First-principles data

B3LYP-D4/C-PCM run on intermediate in the aqueous cleavage of the Si-Br bond of Si(SiH3)3-Br (a cluster model of silicon after a halogen's etch) by HF, 4 further explicit waters, etchant at 1 mol/L, associative path; at this point: adduct finished: length of the Si–Br bond to the leaving group = 2.872 angstrom, Si–F bond distance (new bond) = 1.749 angstrom, ∠(new ligand–central atom–leaving group) = 180 °